Formula & System & Functional & Remark & ¹⁷O quadrupole coupling constant (C_Q) [MHz] \\
\hline
am-InGaZnO4 & O atom (bonded to 1 In and 2 Ga; 2.81 Å from the defect) at an O vacancy holding one H (charge -1; as H on metal; the missing O was bonded to 2 In and 1 Ga; nearest metals In at 1.9 Å, In at 2.5 Å, Ga at 3.1 Å, Ga at 3.7 Å and Ga at 3.8 Å) & LAK on r²SCAN geometries & such values missed their lab check; a learned potential made the glass; it may ionize in a larger cell; metals trap two of the electrons, and in HSE06 such forms are almost never as stable as charge +1; the sign means little, as η is near 1 & 3.34 \\